Simulation summary

compound  case  method  remark  quadrupole coupling C_Q of ¹¹⁵In [MHz]
indium gallium oxide (amorphous, 3 In per 1 Ga)  In atom (bonded to 5 O at 2.05 to 2.30 Å), defect-free, melt-quenched sample 5  LAK on r²SCAN geometries  such values missed their lab check, which had only other elements; a learned potential made the glass; the sign means little, as η is near 1  -299